Calculated properties

compound  space group  system  functional  remark  formation energy [eV]
monoclinic InGaSe3  C2/m, monoclinic  neutral antisite Ga on the In sublattice (GaIn), 30-atom cell, μi = μi(pure element)  HSE06+D3(BJ)  doubtful: it includes the strain energy of another functional's geometry  0.23
orthorhombic InGa5As3Sb3  Pmm2, orthorhombic  neutral antisite As on the Sb sublattice (AsSb) (site 1 of 3), 24-atom cell, μi = μi(pure element)  DFT-HSE06  doubtful: it includes the strain energy of another functional's geometry  -0.46
ZrCu3  C2/m  neutral Cu-on-Zr antisite (16-fold site), 36-atom cell, Cu-rich  SevenNet-0 (machine-learned potential)  -  -0.19
tetragonal MoPt2Ag  P4/mmm, tetragonal  neutral antisite Pt on the Mo sublattice (PtMo), 32-atom cell, μi = μi(pure element)  DFT-HSE06  doubtful: it includes the strain energy of another functional's geometry  0.47
trigonal CoGa2Al6  P31m, trigonal  neutral antisite Al on the Ga sublattice (AlGa), 54-atom cell, μi = μi(pure element)  r2SCAN+SOC  -  0.26
tetragonal AgCu2SbTe4  I-42m, tetragonal  neutral Ag vacancy (VAg), 40-atom cell, μi = μi(pure element)  DFT-r2SCAN  -  0.44
tetragonal Y2NiAl4Si2  I4/mmm, tetragonal  neutral Y vacancy (VY), 36-atom cell, μi = μi(pure element)  DFT-r2SCAN  -  2.96
tetragonal IrCu2Al3  P4/mmm, tetragonal  neutral interstitial N atom (N_i), 24-atom cell, μi = μi(pure element)  DFT (LDA)  doubtful: it includes the strain energy of another functional's geometry  -0.38
monoclinic In3GaAl4As8  Pm, monoclinic  neutral antisite In on the Al sublattice (InAl) (site 2 of 4), 32-atom cell, μi = μi(pure element)  PBEsol+D3(BJ)  doubtful: it includes the strain energy of another functional's geometry  0.34
orthorhombic Mg4La2IrCu  Amm2, orthorhombic  neutral antisite Ir on the Mg sublattice (IrMg) (next to 1 Cu, 2 Ir, 5 La and 4 Mg), 24-atom cell, μi = μi(pure element)  DFT-r2SCAN  -  0.20
PuRh3  Pm-3m  neutral Pu-on-Rh antisite, 32-atom cell, Pu-rich  SevenNet-0 (machine-learned potential)  -  0.18
PbCd3S4  Pm  neutral Cd-on-Pb antisite, 32-atom cell, from the pure elements  SevenNet-0+D3(BJ) (machine-learned potential)  -  -0.54
monoclinic PbCd5S3Se3  Cm, monoclinic  neutral Cd vacancy (VCd) (site 3 of 5), 36-atom cell, μi = μi(pure element)  DFT (LDA)  doubtful: it includes the strain energy of another functional's geometry  2.93
TaRhCoZn  F-43m  neutral Ta-on-Co antisite, 32-atom cell, from the pure elements  r2SCAN+rVV10  doubtful  1.24
θ-Al2O3  C2/m  neutral O vacancy (site 1 of 3), 30-atom cell, O-rich  PBEsol+D3(BJ)  doubtful: it includes the strain energy of another functional's geometry  6.42
Ni6AuAg3In2  P3m1  neutral Au-on-In antisite (13-fold site), 36-atom cell, from the pure elements  BEEF-vdW  doubtful: it includes the strain energy of another functional's geometry  0.23
Sr2Pt4AlSi3  P-4m2  neutral Pt vacancy (site 1 of 3), 30-atom cell, from the pure elements  DFT-HSE06  doubtful: it includes the strain energy of another functional's geometry  2.02
tetragonal TaPd2Cu  I4/mmm, tetragonal  neutral Pd vacancy (VPd), 32-atom cell, μi = μi(pure element)  r2SCAN+D3(BJ)-ATM  -  2.69
orthorhombic HfTiSi4  F222, orthorhombic  neutral antisite Ti on the Hf sublattice (TiHf), 36-atom cell, μi = μi(pure element)  PET-OMAD-S (machine-learned potential)  -  -0.28
monoclinic Pd5In6  C2/m, monoclinic  neutral In vacancy (VIn) (12-fold site), palladium-rich, 33 atoms/cell  DFT-HSE06  doubtful: it includes the strain energy of another functional's geometry  0.31
trigonal BaSrPd2Ga2  P-3m1, trigonal  neutral Ga vacancy (VGa), 24-atom cell, μi = μi(pure element)  DFT-HSE06  doubtful: it includes the strain energy of another functional's geometry  0.92
SnGe5N8  I-4  neutral N vacancy (next to 3 Ge), 28-atom cell, from the pure elements  MACE-MPA-0 (machine-learned potential)  -  1.42
tetragonal WPd12In3  P4/mmm, tetragonal  neutral antisite In on the Pd sublattice (InPd) (site 1 of 5), 32-atom cell, μi = μi(pure element)  rev-vdW-DF2  doubtful: it includes the strain energy of another functional's geometry  1.15
tetragonal Hf2RuSi2  P4/mbm, tetragonal  neutral Si self-interstitial (Si_i), 30-atom cell, μi = μi(pure element)  DFT-HSE06  doubtful: it includes the strain energy of another functional's geometry  1.42
Sc6N5  C2/m  neutral N vacancy (site 2 of 3), 33-atom cell, Sc-rich  DFT (LDA)  doubtful: it includes the strain energy of another functional's geometry  0.15
orthorhombic PtPdSi  Pnma, orthorhombic  neutral Pd vacancy (VPd), 24-atom cell, μi = μi(pure element)  DFT-HSE06  doubtful: it includes the strain energy of another functional's geometry  1.87
monoclinic ScSbSeTe2  C2/m, monoclinic  neutral antisite Te on the Se sublattice (TeSe) (next to 6 Sb), 30-atom cell, μi = μi(pure element)  DFT-r2SCAN  doubtful: it includes the strain energy of another functional's geometry  0.59
monoclinic Zr3Ni8Al  Cm, monoclinic  neutral Zr vacancy (VZr) (next to 3 Al, 12 Ni and 1 Zr), 36-atom cell, μi = μi(pure element)  DFT-r2SCAN  -  1.97
cubic La4Pt3Au  Pm-3m, cubic  neutral Au vacancy (VAu), 32-atom cell, μi = μi(pure element)  DFT-PBEsol  -  1.30
cubic CrMnRuSb  F-43m, cubic  neutral antisite Mn on the Sb sublattice (MnSb), 32-atom cell, μi = μi(pure element)  DFT-PBEsol  doubtful  0.16
AuInSn  F-43m  neutral In-on-Au antisite, 24-atom cell, from the pure elements  DFT-HSE06  doubtful: it includes the strain energy of another functional's geometry  1.20
orthorhombic Ga6P2As3Sb  Pmm2, orthorhombic  neutral As vacancy (VAs) (site 2 of 2), 24-atom cell, μi = μi(pure element)  DFT-HSE06  doubtful: it includes the strain energy of another functional's geometry  3.37